PBEsol predicts that trigonal Li2SrSe2 (P-3m1, #164) (remark: without LO-TO splitting) has a top zone-centre optical mode of 353 cm^-1.

PBEsol gives rhombohedral LaRhCuZn (R3m, #160) (remark: without LO-TO splitting) a top zone-centre optical mode of 235 cm^-1.

SevenNet-l3i5 (machine-learned potential) gives Y5PtS4 (I4/mmm) (remark: without LO-TO splitting) a top zone-centre optical mode of 292 cm^-1.

MEAM (force field) predicts that orthorhombic Cr3Co (Cmcm, #63) (remark: without LO-TO splitting) has a top zone-centre optical mode of 259 cm^-1.

PBEsol predicts that TaNb3Mo (P-1) (remark: without LO-TO splitting) has a top zone-centre optical mode of 222 cm^-1.

SevenNet-0 (machine-learned potential) gives rhombohedral Pb4CdS3Se2 (R3m, #160) (remark: without LO-TO splitting) a top zone-centre optical mode of 227 cm^-1.

PET-OMAD-S (machine-learned potential) gives rhombohedral Pd3Te4 (R-3m, #166) (remark: without LO-TO splitting) a top zone-centre optical mode of 212 cm^-1.

SevenNet-l3i5 (machine-learned potential) gives tetragonal BaSr8Ca4 (I4/m, #87) (remark: without LO-TO splitting) a top zone-centre optical mode of 118 cm^-1.

PBEsol gives tetragonal HfGe2BiO8 (I-4m2, #119) (remark: without LO-TO splitting) a top zone-centre optical mode of 837 cm^-1.

PET-OMat-S+D3(BJ) (machine-learned potential) gives YInGaN3 (P21) (remark: without LO-TO splitting) a top zone-centre optical mode of 626 cm^-1.

PBEsol predicts that HgZn3Te4 (Cm) (remark: without LO-TO splitting) has a top zone-centre optical mode of 186 cm^-1.

PBEsol predicts that orthorhombic CdHg3ZnSe5 (Imm2, #44) (remark: without LO-TO splitting) has a top zone-centre optical mode of 199 cm^-1.

PBEsol gives ZrIn2Al (I4/mmm) (remark: without LO-TO splitting) a top zone-centre optical mode of 276 cm^-1.

PBEsol predicts that cubic Sc6Al2O (Fm-3m, #225) (remark: without LO-TO splitting) has a top zone-centre optical mode of 456 cm^-1.

MACE-MPA-0 (machine-learned potential) gives Ti2Ni3Cu3 (R32) (remark: without LO-TO splitting) a top zone-centre optical mode of 310 cm^-1.

PET-OMAD-S (machine-learned potential) predicts that ScIrGa2 (P21/m) (remark: without LO-TO splitting) has a top zone-centre optical mode of 229 cm^-1.